Formula & Symmetry & System & observed & Functional & Result \\
\hline
LuMnRuGe$_{2}$ & I$\bar{4}$m2, no. 119 & - & - & DFT (r2SCAN) & net magnetic moment μ 0.57 μ_B/atom \\
Rh2O3(II)-type In$_{2}$O$_{3}$ & - & [001], [010] shear strain component = +2.4% & unstrained In2O3 (Ia-3): electron mass 0.3 m_e (crystalline) & DFT (LDA) & effective mass of electrons 0.14 mₑ \\
Co$_{3}$PdNi$_{4}$ & C2/m, no. 12 & - & - & PBEsol+DMFT & largest local d moment surviving at long times in the paramagnet 1.298 Bohr magnetons; maximum equal-time d-shell moment 1.763 Bohr magnetons; mass enhancement factor 2.766 \\
AlIn3Ga4As6Sb2 & Pm & - & - & DFT (LDA) & computed bandgap 0.00 eV \\